First-principles data

| formula | symmetry | case | method | result |
|---|---|---|---|---|
| TiNb₅Ga₂C₂ | Amm2 | fixed Zr₅TiGa₂C₂ cell | DFT (PBEsol) | bulk modulus B 73 GPa |
| W₄Ru₂CoCu | Amm2 | uniaxial ε_[001] = +2%, ε⊥ = 0 | r2SCAN meta-GGA | near-Fermi-level density of states (DOS, window half-width ≈ 0.2 eV) 0.656 states/eV per atom; axial stress under uniaxial loading (tensile positive) 8.255 GPa |